Calculated properties

## *BCl2 → *BCl + *Cl over Mo(111)
harmonic transition-state theory on r2SCAN+rVV10//rev-vdW-DF2 results
remark: the same calculation in rev-vdW-DF2 missed its lab check on barriers
log10 of the forward rate constant in s⁻¹ (200 °C): 11.8
log10 of the forward rate constant in s⁻¹ (300 °C): 11.9
log10 of the forward rate constant in s⁻¹ (400 °C): 12.1
log10 of the backward rate constant in s⁻¹ (300 °C, per site at unit coverages): -2.1

## *Zn(C2H5)2F → *Zn(C2H5)2 + *F over Ru(0001)
harmonic transition-state theory on rev-vdW-DF2 results
remark: this method missed its lab check on barriers; only an estimate, as no saddle converged; a reactant or product has no intact minimum; further bonds break past the saddle
log10 of the forward rate constant in s⁻¹ (200 °C): 11.6
log10 of the forward rate constant in s⁻¹ (300 °C): 12.0
log10 of the forward rate constant in s⁻¹ (400 °C): 12.3

## elementary step CH3CH* + * → CH3* + CH* on Rh(211)
harmonic transition-state theory on RPBE//rev-vdW-DF2 results
log10 of the forward rate constant in s⁻¹ (200 °C): 1.4
log10 of the forward rate constant in s⁻¹ (300 °C): 3.3
log10 of the forward rate constant in s⁻¹ (400 °C): 4.7
log10 of the backward rate constant in s⁻¹ (300 °C, per site at unit coverages): 1.6

## the reaction CH2C(CH2)NH2* → CH2C(CH2)NH* + H* on Si-terminated CoSi2(111)
harmonic transition-state theory on optB88-vdW//rev-vdW-DF2 results
remark: the same calculation in rev-vdW-DF2 missed its lab check on barriers
log10 of the forward rate constant in s⁻¹ (200 °C): 4.6
log10 of the forward rate constant in s⁻¹ (300 °C): 6.0
log10 of the forward rate constant in s⁻¹ (400 °C): 7.1
log10 of the backward rate constant in s⁻¹ (300 °C, per site at unit coverages): 4.0

## CH3CH2CH* → CH3CH2C* + H* on Ni/Si-terminated NiSi(111)
harmonic transition-state theory on rev-vdW-DF2 results
remark: this method missed its lab check on barriers
log10 of the forward rate constant in s⁻¹ (200 °C): 2.6
log10 of the forward rate constant in s⁻¹ (300 °C): 4.5
log10 of the forward rate constant in s⁻¹ (400 °C): 5.9
log10 of the backward rate constant in s⁻¹ (300 °C, per site at unit coverages): 3.6

## reaction HCl* → Cl* + H* on Al/Sc-terminated Al3Sc(111) precovered with 8.6 Cl per nm², surface cell area 1.16 nm²
harmonic transition-state theory on r2SCAN+rVV10//rev-vdW-DF2 results
remark: the same calculation in rev-vdW-DF2 missed its lab check on clean surfaces' barriers
log10 of the forward rate constant in s⁻¹ (200 °C): 9.3
log10 of the forward rate constant in s⁻¹ (300 °C): 9.7
log10 of the forward rate constant in s⁻¹ (400 °C): 9.9
log10 of the backward rate constant in s⁻¹ (300 °C, per site at unit coverages): -2.4
log10 of the reaction probability per collision from the gas (300 °C, if the layer doesn't block it): -2.6

## the reaction CH3C(CH)O* + O* → CH3C(C)O* + OH* on Ni(111)
harmonic transition-state theory on rev-vdW-DF2 results
remark: this method missed its lab check on barriers
log10 of the forward rate constant in s⁻¹ (200 °C, per site at unit coverages): 0.5
log10 of the forward rate constant in s⁻¹ (300 °C, per site at unit coverages): 2.7
log10 of the forward rate constant in s⁻¹ (400 °C, per site at unit coverages): 4.2
log10 of the backward rate constant in s⁻¹ (300 °C, per site at unit coverages): 4.2

## the reaction H2* → 2 H* on Mo/Si-terminated tetragonal MoSi2(110)
harmonic transition-state theory on RPBE//rev-vdW-DF2 results
log10 of the forward rate constant in s⁻¹ (200 °C): 10.5
log10 of the forward rate constant in s⁻¹ (300 °C): 10.9
log10 of the forward rate constant in s⁻¹ (400 °C): 11.2
log10 of the backward rate constant in s⁻¹ (300 °C, per site at unit coverages): 11.6
log10 of the reaction probability per collision from the gas (300 °C): -0.8